Compound  Symmetry  Method  Calculated band gap [eV]
lanthanum mononitride  R3m, No. 160  DFT-HSE06  1.67